| crystal | symmetry | case | functional | result |
|---|---|---|---|---|
| Cr1 Ga1 Ru2 Zn1 | No. 59 | SL with (m, n) = (2, 2) | r2SCAN meta-GGA | electronic density of states near the Fermi level (within about 0.4 eV) 0.525 states/eV per atom; spin polarization ratio near the Fermi energy 47.41 %; maximum spin magnetic moment on a single atom 2.071 μB |
| Co3 Ir2 Ni3 | No. 25 | SL with (m, n) = (1, 1) | DFT (PBEsol) | electronic density of states near the Fermi level (within about 0.4 eV) 1.222 states/eV per atom; spin polarization ratio near the Fermi energy -37.08 %; maximum spin magnetic moment on a single atom 1.748 μB |
| Ni2 Rh4 Ta1 W1 | No. 38 | SL with (m, n) = (1, 1) | HSE06 hybrid DFT | electronic density of states near the Fermi level (within about 0.4 eV) 0.438 states/eV per atom |
| orthorhombic Cu3Ge | - | - | SG4 | electronic density of states near the Fermi level (within about 0.4 eV) 0.273 states/eV per atom |